Computed values

Formula; Space group; System; Theory; Remark; Result
LaPd6Cu6; Immm; (010) surface; r2SCAN; -; surface energy 1.52 J/m2
Zr3GeN2; P63/mmc; native N interstitial; r2SCAN; -; "binding energy of one added N atom 0.59 eV; volume that one added N atom takes up 4.7 Å³; change of the cell's net moment with one N atom added 0.00 μB"
Zn16GaAl15O16N16; Cm; -; r2SCANh; -; formation energy -1.68 eV/atom
TiRhZn; P-3m1; (11-20) facet; RPA, on RPBE's structures; -; "adsorption energy of H in the RPA -0.64 eV; adsorption energy of CO in the RPA -1.63 eV; adsorption energy of H less that of CO in the RPA 1.00 eV"
Sc5Se7; P-1; -; r2SCAN+rVV10; -; "mean surface energy of the equilibrium shape 0.65 J/m²; share of the equilibrium shape on its main form of face 28 %; flatness of the equilibrium shape 1.096; elongation of the equilibrium shape 1.08; sphericity of the equilibrium shape 0.86; formation energy of a 5 nm particle -1.836 eV per atom"
CaNiAs; I41md; (112) facet, NSP calculation; r2SCAN; -; surface energy 1.00 J/m2
MnCoP; Pnma; (210) facet; the study of adsorption in BEEF-vdW (on RPBE's structures); -; spread of the adsorption energy of O over BEEF-vdW's ensemble 0.30 eV
Sr4Nb2O9; P63/m; -; G0W0 from r2SCAN (with r2SCAN's spin-orbit coupling added); -; "theoretical least direct gap by G0W0 with spin-orbit coupling 6.27 eV; theoretical excess of the least direct gap over the band gap by G0W0 with spin-orbit coupling 0.09 eV"
LiTi2Ir3; P-3m1; (10-11) facet; r2SCAN; -; work function 2.98 eV
Ti4AlBi2; I4/mcm; (110) surface; RPBE; -; adsorption energy of CO by RPBE -2.14 eV
Zn2AlO2N; Cmc21; -; r2SCAN; -; volume 11.3 Å³/atom
TiIr; P4/mmm; (101) surface; r2SCAN; on (101), O next to Ti, H to Ir and Ti; "barrier to splitting adsorbed H2O in r2SCAN 0.26 eV; energy of H2O's fragments side by side in r2SCAN -1.98 eV; transition-state energy for splitting H2O in r2SCAN -0.757 eV"
RbCrF6; R-3; -; r2SCAN+rVV10; -; "shear modulus 12 GPa; Young's modulus 30 GPa"
K2MnO4; Pnma; (001) surface; the study of adsorption in HSE06 (starting from r2SCAN's structures); -; adsorption energy of H by HSE06 -1.72 eV
Ag2MgSiS4; Pc; -; r2SCAN+U, scaled to measurement; -; energy of Mn²⁺'s emission from r2SCAN+U 2.15 eV
TlAlTe2; I4/mcm; temperature: 300, doping: 20; r2SCAN; -; "complexity factor with 10²⁰ electrons per cm³ at 300 K 1.3; ratio of the best axis's peak power factor with electrons at 300 K to the worst axis's at that doping 2.2; complexity factor with 10²⁰ holes per cm³ at 300 K 2.2; ratio of the best axis's peak power factor with holes at 300 K to the worst axis's at that doping 1.4"